Simulation summary

At the r2SCAN on HSE06 geometries level, a Zn_Si-Zn_Si pair in Si (charge 0, spin 1, about D3d symmetry, nucleus: Si with 4 Si at 2.36 Å, 2.36 Å from the atom with the most spin, mean of 6 alike) (remark: the ground state is unsure; probably depends on the cell's size; the isotropic part lacks core polarization) shows an isotropic hyperfine constant a(²⁹Si) of -0.03 MHz and a b(²⁹Si) (A∥ = a + 2b) of -0.56 MHz.